GAM predicts that a two-dimensional structure of NbS$_{2}$ (niobium(IV) sulfide) has a workfunction of 5.36 eV.
DFT-r2SCAN predicts that a (11$\bar{2}$0) slab of ZrPdAg (space group P6$_{3}$/mmc) (9.4 Å thick) has a workfunction of 4.04 eV.
vdW-DF-C09 gives a (1 0 0) slab of Sc$_{2}$MoGa$_{5}$ (space group I4mm) (15.3 Å thick) a workfunction of 4.27 eV.
DFT-HSE06 gives the (100) surface of Y2Sc2CSb2 (space group I4/mmm) (4.4 Å film) a workfunction of 3.27 eV.
DFT-r2SCAN predicts that a (1 1 0) slab of Au$_{4}$Ag$_{4}$Sn (space group I4/mmm) (12.6 Å thick) (remark: doubtful) has a workfunction of 4.57 eV.
DFT-PBEsol predicts that the (110) surface of Ti2GeSi3 (space group Pmm2) (9.0 Å film) has a workfunction of 4.00 eV.
DFT-HSE06 gives a (1 0 0) slab of CaRh$_{2}$GeP (space group I4mm) (10.1 Å thick) a workfunction of 4.00 eV.
DFT-HSE06 predicts that a V(Sb)^{×} center (site 4 of 4) in a sheet of Sb4SSeTe4 (calculated in a cell of 20 atoms) (remark: doubtful) has a workfunction of 5.39 eV.
DFT-r2SCAN gives the (100) surface of Ta3Mo5 (space group I4/mmm) (9.0 Å film) a workfunction of 4.57 eV.
DFT-PBEsol predicts that a (0 0 1) slab of V$_{3}$Mo (space group Cmcm) (6.4 Å thick) has a workfunction of 4.86 eV.
DFT-PBEsol gives the (001) surface of TiAl2 (space group I41/amd) (12.1 Å film) a workfunction of 4.33 eV.
HISS+SOC predicts that a (010) film of InPd4Sb3 (about 11 Å thick (on the ordered crystal's own axes), with P for the outermost Sb) has a workfunction of 5.08 eV.
rev-vdW-DF2 predicts that the (10-10) surface of CaPtGe (space group P-62m) (6.1 Å film) has a workfunction of 2.79 eV.
DFT-HSE06 gives the (10-10) surface of CaIrSn (space group P-62m) (6.2 Å film) (remark: doubtful) a workfunction of 3.13 eV.
DFT-PBEsol gives a (3 1 1) slab of CrRh$_{3}$ (space group Pm$\bar{3}$m) (4.5 Å thick) a workfunction of 5.02 eV.
DFT-r2SCAN gives a (100) surface slab of ZrAuCu (approx. thickness 8 Å, Pt instead of the outermost Au) (remark: doubtful) a workfunction of 3.99 eV.
DFT-HSE06 gives a (1 0 0) slab of Nb$_{2}$Co$_{2}$In (space group P4/mbm) (7.0 Å thick) a workfunction of 3.90 eV.
DFT-HSE06 gives a (1 1 1) slab of Fe$_{2}$Rh$_{6}$B (space group Fm$\bar{3}$m) (8.9 Å thick) (remark: doubtful) a workfunction of 4.58 eV.
DFT (LDA) gives a (1 0 1) slab of HfTi$_{2}$Al$_{4}$ (space group I4/mmm) (16.6 Å thick) a workfunction of 4.58 eV.
DFT-HSE06 gives a (0 0 1) slab of In$_{5}$Sn$_{2}$ (space group C2/m) (22.1 Å thick) a workfunction of 3.94 eV.
DFT-PBEsol gives a (100) surface slab of CoPt$_{2}$Ni (thickness ≈ 9 Å, indexed as {110} in the underlying tetragonal cell, Ru substituted for the outermost Pt) a workfunction of 4.94 eV.
r²SCAN+SOC predicts that a (0 0 1) slab of Au$_{4}$Si (space group C222$_{1}$) (11.7 Å thick) has a workfunction of 4.97 eV.
DFT-PBEsol predicts that a (0 1 0) slab of Ga$_{2}$V$_{2}$O$_{7}$ (space group C2/m) (4.3 Å thick) has a workfunction of 4.39 eV.
vdW-DF3-opt1 predicts that a (1 1 0) slab of RuRhAlSi (space group F$\bar{4}$3m) (6.2 Å thick) has a workfunction of 5.02 eV.